Calculated properties

formula	symmetry	case	functional	remark	highest zone-center phonon frequency [cm-1]
InAg	No. 187	-	PET-OMat-S (machine-learned potential)	without LO-TO splitting	145
molybdenum(IV) sulfide (MoS2)	-	two-dimensional (2D) nanosheet, strained -0.8% along both in-plane axes	SevenNet-l3i5 (machine-learned potential)	without LO-TO splitting	472